First-principles data

| Formula | System | Theory | Remark | Energy of the heaped or upright form less the flat-lying form [eV] |
|---|---|---|---|---|
| adsorbed palladium cluster of 5 atoms on the clean W-terminated WC(0001) surface | no reaction with the surface | r2SCAN+rVV10 | this method missed its lab check; a larger cell may hold a lower, longer shape | 2.09 |
| adsorbed molybdenum cluster of 3 atoms on graphene | no reaction with the surface | rev-vdW-DF2 | the same calculation in r2SCAN+rVV10 missed its lab check | -0.32 |